| Compound | System | Theory | Remark | Energy of the transition state relative to the neutral site alone and H2 in the gas [eV] |
|---|---|---|---|---|
| oxygen vacancy near the a-Al2O3/a-In3GaZn2O8 interface | 6.6 Å into the amorphous In3GaZn2O8 from interface 2, total charge 0, reaction: the O vacancy + H2 → 2 H on its cations | RPBE | one path at one site in one model; the H2 is bound to the site; an end point may not be fully relaxed; more than one step, with one saddle converged; not checked against measurements | 2.16 |
| a regular Si-O bond near the interface of amorphous SiO2 on amorphous InGaZnO4 | 0.1 Å into the amorphous InGaZnO4 from interface 2, total charge 0, reaction: Si-O + H2 → Si-H + H-O | DFT (r2SCAN) | one path at one site in one model; an end point may not be fully relaxed; more than one step, with one saddle converged; not checked against measurements | 2.06 |